Calculated properties

We ran DFT-PBEsol on Fr2PdF5 (space group P4/mmm) (-0.5% biaxial strain in the (001) plane) and found that its density of states within about 0.2 eV of the Fermi energy is 0.071 states/eV per atom, its energy relative to the unstrained structure is 0.377 meV per atom and its avg. in-plane stress (+ = tension) is -0.189 GPa.
We ran r2SCAN+D3(BJ) on C2H6N4Se2 (space group #14) (at p = 3 GPa) and found that its electron band mass is 2.24 m_e.